Simulation summary

Task: estimate the r2SCAN result for Ta3SnC2 (space group P63/mmc).
Answer: mean Bader basin volume (Ta) 13.0 Å³, mean Bader basin volume (Sn) 22.6 Å³ and mean Bader basin volume (C) 11.3 Å³

Q: What does r2SCAN give for Ag2VF7 (space group C2/c)?
A: The mean Bader basin volume (Ag) is 19.2 Å³, the mean Bader basin volume (V) is 5.8 Å³ and the mean Bader basin volume (F) is 13.5 Å³.

Task: estimate the r2SCAN result for Hf2Ni2Bi (space group P4/mbm).
Answer: mean Bader basin volume (Hf) 14.6 Å³, mean Bader basin volume (Ni) 16.4 Å³ and mean Bader basin volume (Bi) 25.5 Å³

Task: estimate the r2SCAN+rVV10 result for Y2AlSb (space group Amm2).
Answer: mean Bader basin volume (Y) 18.2 Å³, mean Bader basin volume (Al) 27.7 Å³ and mean Bader basin volume (Sb) 38.1 Å³

Q: What does r2SCAN give for Y4Ga3Si (space group Pmm2)?
A: The mean Bader basin volume (Y) is 17.7 Å³, the mean Bader basin volume (Ga) is 28.7 Å³ and the mean Bader basin volume (Si) is 29.7 Å³.

Q: What does r2SCAN give for Tl2BeSnF6 (space group P1)?
A: The mean Bader basin volume (Tl) is 29.0 Å³, the mean Bader basin volume (Be) is 1.3 Å³, the mean Bader basin volume (Sn) is 22.5 Å³ and the mean Bader basin volume (F) is 15.7 Å³.

Task: estimate the r2SCAN result for Y5RhIn4 (space group P4/mmm).
Answer: mean Bader basin volume (Y) 17.7 Å³, mean Bader basin volume (Rh) 27.8 Å³ and mean Bader basin volume (In) 33.8 Å³

Q: What does r2SCAN give for Bi3O5 (space group P-1)?
A: The mean Bader basin volume (Bi) is 19.2 Å³ and the mean Bader basin volume (O) is 15.3 Å³.

Task: estimate the r2SCAN result for RbK3Os2O6 (space group P-3).
Answer: mean Bader basin volume (Rb) 26.9 Å³, mean Bader basin volume (K) 21.9 Å³, mean Bader basin volume (Os) 27.6 Å³ and mean Bader basin volume (O) 19.9 Å³

Q: What does r2SCAN give for La2NiS (space group Cmcm)?
A: The mean Bader basin volume (La) is 24.1 Å³, the mean Bader basin volume (Ni) is 23.4 Å³ and the mean Bader basin volume (S) is 27.6 Å³.

Task: estimate the r2SCAN+rVV10 result for C14H16F2N2O3 (space group P-1).
Answer: mean Bader basin volume (C) 8.5 Å³, mean Bader basin volume (H) 6.1 Å³, mean Bader basin volume (O) 16.4 Å³, mean Bader basin volume (N) 11.1 Å³ and mean Bader basin volume (F) 16.2 Å³

Q: What does r2SCAN give for Mg4Rh2CuAu (space group R-3m)?
A: The mean Bader basin volume (Mg) is 5.3 Å³, the mean Bader basin volume (Rh) is 26.8 Å³, the mean Bader basin volume (Cu) is 20.5 Å³ and the mean Bader basin volume (Au) is 27.3 Å³.

Q: What does r2SCAN give for Mn5FeGe3 (space group P63/mcm)?
A: The mean Bader basin volume (Mn) is 11.8 Å³, the mean Bader basin volume (Fe) is 12.6 Å³ and the mean Bader basin volume (Ge) is 17.6 Å³.

Q: What does r2SCAN give for Cr5Rh6Ge (space group Immm)?
A: The mean Bader basin volume (Cr) is 10.3 Å³, the mean Bader basin volume (Rh) is 16.6 Å³ and the mean Bader basin volume (Ge) is 12.2 Å³.

Q: What does r2SCAN+rVV10 give for platinum pentafluoride (PtF5) (space group C2/c)?
A: The mean Bader basin volume (Pt) is 11.2 Å³ and the mean Bader basin volume (F) is 12.7 Å³.

Q: What does r2SCAN give for Ca2InGe2 (space group P4/mbm)?
A: The mean Bader basin volume (Ca) is 14.7 Å³, the mean Bader basin volume (In) is 31.2 Å³ and the mean Bader basin volume (Ge) is 29.8 Å³.

Q: What does r2SCAN give for Pd8Al (space group I4/mmm)?
A: The mean Bader basin volume (Pd) is 15.7 Å³ and the mean Bader basin volume (Al) is 6.6 Å³.

Q: What does r2SCAN give for tricopper silicide (Cu3Si) (space group Cmmm)?
A: The mean Bader basin volume (Cu) is 11.2 Å³ and the mean Bader basin volume (Si) is 13.2 Å³.

Task: estimate the r2SCAN result for Ta2VAu2 (space group I4/mmm).
Answer: mean Bader basin volume (Ta) 16.3 Å³, mean Bader basin volume (V) 12.0 Å³ and mean Bader basin volume (Au) 19.4 Å³

Task: estimate the r2SCAN result for Ti5FeNi4 (space group P4/mmm).
Answer: mean Bader basin volume (Ti) 10.2 Å³, mean Bader basin volume (Fe) 15.8 Å³ and mean Bader basin volume (Ni) 16.7 Å³

Q: What does r2SCAN give for CuPd2Te2 (space group Ibam)?
A: The mean Bader basin volume (Cu) is 12.2 Å³, the mean Bader basin volume (Pd) is 18.4 Å³ and the mean Bader basin volume (Te) is 24.4 Å³.

Task: estimate the r2SCAN+U result for SrCuCr2O8 (space group P-1).
Answer: mean Bader basin volume (Sr) 17.4 Å³, mean Bader basin volume (Cu) 8.9 Å³, mean Bader basin volume (Cr) 7.0 Å³ and mean Bader basin volume (O) 13.7 Å³

Task: estimate the r2SCAN result for Sc2Rh4Pd2B (space group I4/mmm).
Answer: mean Bader basin volume (Sc) 9.9 Å³, mean Bader basin volume (Rh) 17.4 Å³, mean Bader basin volume (Pd) 16.9 Å³ and mean Bader basin volume (B) 5.8 Å³

Q: What does r2SCAN+rVV10 give for C15H18ClNO (space group P21)?
A: The mean Bader basin volume (C) is 9.5 Å³, the mean Bader basin volume (H) is 6.5 Å³, the mean Bader basin volume (O) is 17.4 Å³, the mean Bader basin volume (N) is 11.0 Å³ and the mean Bader basin volume (Cl) is 30.6 Å³.